Calculated properties

Task: estimate the r²SCAN+rVV10 result for a Hf atom (in C3H11HfO6Ti; bonded to 4 O, and to 2 O of the surface) of the adsorbed product of the step Hf-O-H* + Ti(OMe)4 → Hf-O-Ti(OMe)3* + MeOH (earlier: HfCl4 binds at O-H and loses Cl as HCl, then H2O replaces the grafted group's Cl with OH, releasing HCl (three times)) on (101) surface of α-cristobalite SiO$_2$ with a single-silanol density of 4.9 nm⁻² (coverage 0.61 per nm²) (remark: the product may have lower forms).
Answer: smallest bond length d(Hf–O) 1.93 angstrom, max. Hf-O bond distance 2.26 angstrom, minimum adsorbate–substrate bond length d(Hf–O) 1.97 angstrom, length of the longest bond from hafnium to surface oxygen 2.42 angstrom and Δz above the uppermost heavy atom of the adsorbate-free surface 1.3 angstrom

Task: estimate the ωB97M-V//ωB97X-D3(BJ) result for the dissociation of gas-phase HOF⁺ into OF⁺ and H (remark: not checked against measurements).
Answer: reaction energy for dissociation at 0 K 4.30 eV

Q: What does one-shot HSE06 on r²SCAN+rVV10 orbitals and geometries give for an unsupported (111) nanosheet comprising 5 cationic layers of m-HfO$_2$ (P21/c) (with 1 HF taken up on each face per 49 Å² cell) (remark: not checked against measurements; sensitive to the arrangement of H)?
A: The ΔIP vs. bare film (bulk VBM reference, mean of both surfaces) is 0.37 eV.

Q: What does DFT-HSE06 give for a silicon-on-hafnium antisite (Si$_\text{Hf}$) in hafnon (HfSiO$_4$) (charge +1, spin 1/2, about C1 symmetry, nucleus: Si with 4 O at 1.57 to 1.67 Å, 1.67 Å from the atom with the most spin) (remark: a lower, rearranged state exists; the isotropic part lacks core polarization)?
A: The ²⁹Si HFC A$_{xx}$ (principal value of smallest magnitude) is 27.0 MHz, the ²⁹Si principal hyperfine coupling constant (intermediate in magnitude) is 29.3 MHz and the largest-magnitude principal component of A(²⁹Si) is 29.9 MHz.

Q: What does HSE06 on r²SCAN geometries give for a Zn atom (bonded to 5 O; 3.69 Å from the defect) at interstitial H (charge -1; as H on metal; nearest metals Zn at 1.8 Å, In at 1.8 Å, In at 2.8 Å, Ga at 2.9 Å and In at 3.0 Å) in amorphous 4:1:1 indium-gallium-zinc oxide (remark: such values missed their lab check; a learned potential made the glass; usually not the lowest form at this charge)?
A: The QCC C_Q for Zn-67 is 33.1 MHz.

Task: estimate the r²SCAN ΔSCF result for a Ga atom (neighbours O at 1.82, 1.83 and 1.90 Å; H at 1.62 Å; nearest metal Ga at 3.15 Å; 1.62 Å from the defect) at an O vacancy holding one H (charge +1; as H on metal; the missing O was bonded to 1 In and 2 Ga; nearest metals Ga at 1.7 Å, In at 2.2 Å, Ga at 2.8 Å, In at 3.4 Å and Ga at 3.6 Å) in amorphous indium gallium oxide with an atomic In:Ga ratio of 1:1 (remark: not checked against measurements; a learned potential made the glass; includes a lasting rearrangement of the glass; without the cell's charged background, about 0.2 eV higher per unit of positive charge).
Answer: Ga 2p binding energy relative to the average for gallium in the defect-free film 0.14 eV

Task: estimate the B3LYP-D4/C-PCM with no outer waters result for the aqueous [Cd(C$_2$H$_6$O$_7$P$_2$)(H$_2$O)$_4$] complex (octahedral, singlet, ligand bound by 2 phosphoryl O, protonated at alcohol O and phosphoryl O ×2; ligand, in any protonation state: 1-hydroxyethane-1,1-diphosphonate).
Answer: shortest bond length from Cd to the ligand's phosphoryl O 2.312 Å, longest bond length from Cd to the ligand's phosphoryl O 2.328 Å, min. Cd–water bond length 2.335 angstrom and d$_{max}$(Cd–OH2) 2.351 angstrom

Task: estimate the r²SCAN with HSE06 band edges result for interstitial Ar in ZrO2 (Pca21) (remark: the carriers may be the host's own; a lower state may be missing; the host's gap may be too narrow; the carriers probably lie mostly on the host's atoms; the guest may have taken a host atom's site).
Answer: E(2+/0) - E$_{VBM}$ 1.67 eV and E$_{CBM}$ - E(2+/0) 3.83 eV

Q: What does r²SCAN+rVV10 give for one Ru atom on free-standing single-layer h-BN with one missing B atom, under 6% biaxial tensile strain (where it lands) (remark: this method missed its lab check)?
A: The magnitude of z relative to the sheet midplane is 0.82 angstrom.

Q: What does ωB97X-D3(BJ) give for the gas-phase reaction CoCp(CO)2 + C6H5OH → Co(OC6H5)(CO)2 + CpH (second reactant: a molecular model of a phenolic hydroxyl; surface modeled: an oxidised carbon mask, or a resist)?
A: The triplet-path activation entropy from the free reactants (298 K, 1 bar) is -155.4 J/(mol K) and the ΔE$_{ZPE}$ (triplet TS minus separated reactants) is -19.6 kJ/mol.

Q: What does DFT-r2SCAN give for tantalum diffusion by exchange with a vacancy in MoSi$_2$ (#139) (on Mo's site, paired with a vacancy of Mo) (remark: not checked against measurements; may not be converged with the cell's size; a structure wasn't relaxed in its final electronic state)?
A: The solute–vacancy binding energy (positive = attractive) is 0.04 eV.

Task: estimate the r²SCAN+rVV10 result for SiMe3(OMe) adsorbed on 4H-SiC(0001), with one OH on each top Si atom (coverage 1.02 per nm², intact) (remark: an idealized termination).
Answer: adsorbate net charge from Bader analysis 0.03 e and VL shift upon adsorption -0.44 eV

Task: estimate the ωB97M-V//ωB97X-D3(BJ) result for loss of Br⁻ from gaseous ZnClBr⁻ to give ZnCl (remark: not checked against measurements).
Answer: reaction energy for dissociation at 0 K 1.73 eV

Q: What does r²SCAN + SOC + Boltzmann transport with a constant relaxation time give for Heusler Zn$_2$AuCu (#225) (r2SCAN structure) (remark: the same calculation in r2SCAN missed its lab check on Hall coefficients for a constant mean free path; the lattice has imaginary phonons at 295 K in one or more functionals)?
A: The ordinary low-field Hall coefficient R$_H$ at 295 K (negative for electrons) is 0.373 ×10⁻¹⁰ m³/C.

Q: What does scalar-relativistic ωB97M-V give for an isolated neutral Cl–Mo atom pair (lowest electronic state found, classical scattering by the repulsive part of the potential, by centre-of-mass energy) (remark: not checked against measurements)?
A: The diffusion cross section at 100 eV is 3.93 Å², the diffusion cross section at 300 eV is 2.40 Å², the diffusion cross section at 1000 eV is 1.22 Å² and the diffusion cross section at 3000 eV is 0.587 Å².

Task: estimate the ωB97M-V/SMD//B3LYP-D4 result for Si–Ge bond cleavage in Si(GeH$_3$)F$_2$-GeH$_3$ (a cluster model of SiGe) by F⁻ in aqueous solution (3 further explicit waters, etchant at 1 mol/L, associative path) (remark: this method missed its lab check; ωB97M-V's barriers for Ge and SiGe are far above those from measured etch rates).
Answer: ΔE‡_elec(gas) contribution to ΔG‡ (25 °C) 50.8 kJ/mol, implicit solvation term in ΔG‡ (25 °C) -4.6 kJ/mol, zero-point correction to the Gibbs free energy barrier at 25 °C -5.4 kJ/mol, thermal enthalpy term in the activation free energy at 25 °C -0.2 kJ/mol and entropy correction (-TΔS) to the Gibbs activation energy at 25 °C -0.4 kJ/mol